DFT results

We ran r2SCAN+rVV10 shifted to the HSE06 gap on rhombohedral K4Ce3PmS8 (R-3m, no. 166) (remark: 4f levels left out) and found that its E_onset (direct absorption, α = 1/μm) is 2.96 eV, its calculated absorption onset energy minus bandgap is 0.06 eV, its E_onset (direct absorption, α = 10/μm) is 5.41 eV, its absorption coefficient at 589 nm from direct transitions is 0.00 per μm and its photovoltaic efficiency limit of a 0.5 μm film from direct optical transitions is 4.5 %.